First-principles data

compound & symmetry & system & method & remark & result \\
\hline
ZrC (zirconium carbide) & Fm-3m & indium diffusion by exchange with a vacancy, occupying the Zr lattice site, associated with a missing Zr atom & RPBE on r²SCAN geometries & not checked against measurements; a lower path may be missing; activation energies built on it missed their lab check & E$_{m}$ (3D) 4.92 eV; energy of the highest solute–vacancy exchange transition state above the lowest-energy solute–vacancy pair 4.77 eV \\
CdSe (cadmium selenide) & P6$_{3}$mc & F solute atom at an Se lattice site near the I2 SF on (0001), net charge +1 e & r²SCAN & - & Q$_{Bader}$(F), site nearest the fault plane -0.80 e; nearest-neighbor distance of F on the site nearest the fault plane 2.377 Å; Bader charge of F far from the fault -0.80 e; d$_{NN}$(F) far from the fault 2.373 Å \\